First-principles data

Task: estimate the rev-vdW-DF2 result for C2H5 adsorbed on the Rh(111) surface precovered with 5.0 × 10^14 I atoms/cm² (periodic surface cell of 1.01 square nanometres).
Answer: q_Bader(ads) -0.15 e, adsorption-induced work function change -0.04 eV and highest harmonic vibrational frequency of the adsorbate 3029 cm^-1